PBE+U predicts that Sr3CaFe4O8 [Pmmm, No. 47] has a lattice constant a of 3.419 Å, a b-axis lattice constant of 4.049 Å and a c lattice constant of 16.19 Å.
GGA-PBE gives TiCoSi [P-62m, No. 189] a lattice constant a of 6.024 Å, a c lattice constant of 3.711 Å, a calculated density of 5.762 g/cc, an average distance from each atom to its closest neighbor of 2.414 Å, a distance from titanium to the closest atom in its first coordination shell of 2.573 Å and a maximum first-shell bond length around titanium of 3.089 Å.
In the lab, unstrained SiC (2H wurtzite, P63mc) shows a density of 3.2 g/cm³ (single crystal, X-ray density, X-ray diffraction). In the lab, unstrained SiC (α, wurtzite, P63mc) shows a = 3.081, c = 5.039 Å. GGA-PBEsol gives 2H-SiC (-0.75% uniaxial strain along [11-20]) a lattice constant a of 3.075 Å, a c lattice constant of 5.054 Å, a calculated density of 3.232 g/cc, an average distance from each atom to its closest neighbor of 1.879 Å, a distance from carbon to the closest atom in its first coordination shell of 1.879 Å and a maximum first-shell bond length around carbon of 1.897 Å.
GGA-PBE gives KNaLi2Se2 [P4mm] (+1% biaxial strain in the (001) plane) a lattice constant a of 4.409 Å, a calculated density of 2.811 g/cc, an average distance from each atom to its closest neighbor of 2.818 Å, a distance from sodium to the closest atom in its first coordination shell of 3.211 Å and a maximum first-shell bond length around sodium of 3.874 Å.
GGA-PBEsol gives Pt10GaAlP2 [Pmmm, No. 47] a lattice constant a of 3.898 Å, a b-axis lattice constant of 6.822 Å, a c lattice constant of 7.802 Å, a calculated density of 16.89 g/cc, an average distance from each atom to its closest neighbor of 2.516 Å and a distance from phosphorus to the closest atom in its first coordination shell of 2.424 Å.
GGA-PBEsol gives TiSiO4 [P2] a lattice constant a of 5.822 Å, a b-axis lattice constant of 5.332 Å, a c lattice constant of 9.239 Å, a calculated density of 2.431 g/cc, an average distance from each atom to its closest neighbor of 1.676 Å and a lattice parameter β (conventional cell) of 90.07 deg.
GGA-PBE gives KScNb2O6 [P4/mmm, No. 123] (at 15 GPa) a lattice constant a of 3.919 Å, a c lattice constant of 7.768 Å, a calculated density of 5.092 g/cc, an average distance from each atom to its closest neighbor of 2.099 Å, a distance from scandium to the closest atom in its first coordination shell of 2.622 Å and a maximum first-shell bond length around scandium of 2.771 Å.
GGA-PBEsol gives TiNbAlC [P-3m1] a lattice constant a of 3.063 Å, a c lattice constant of 13.77 Å, a calculated density of 5.335 g/cc, an average distance from each atom to its closest neighbor of 2.313 Å, a distance from titanium to the closest atom in its first coordination shell of 2.101 Å and a maximum first-shell bond length around titanium of 2.101 Å.
r2SCAN meta-GGA predicts that RhCuAl4 [Cmmm, No. 65] has a lattice constant a of 5.449 Å, a b-axis lattice constant of 8.483 Å, a c lattice constant of 4.250 Å, a calculated density of 4.638 g/cc, an average distance from each atom to its closest neighbor of 2.521 Å and a distance from aluminum to the closest atom in its first coordination shell of 2.521 Å.
GGA-PBEsol predicts that Mg3Zn5S7Se [P3m1, No. 156] (+2% biaxial strain in the (11-20) plane) has a lattice constant a of 3.928 Å, a c lattice constant of 25.99 Å, a calculated density of 3.426 g/cc, an average distance from each atom to its closest neighbor of 2.374 Å, a distance from magnesium to the closest atom in its first coordination shell of 2.419 Å and a maximum first-shell bond length around magnesium of 2.487 Å.
r2SCAN meta-GGA predicts that Pd5IrGeSi2 [Amm2] (+3% biaxial strain in the (010) plane) has a lattice constant a of 3.828 Å, a b-axis lattice constant of 10.51 Å, a c lattice constant of 6.731 Å, a calculated density of 10.46 g/cc, an average distance from each atom to its closest neighbor of 2.424 Å and a distance from silicon to the closest atom in its first coordination shell of 2.312 Å.
r2SCAN meta-GGA gives PbS2 [I4/mcm] a lattice constant a of 6.151 Å, a c lattice constant of 7.550 Å, a calculated density of 6.309 g/cc, an average distance from each atom to its closest neighbor of 2.413 Å, a distance from sulfur to the closest atom in its first coordination shell of 2.071 Å and a maximum first-shell bond length around sulfur of 2.071 Å.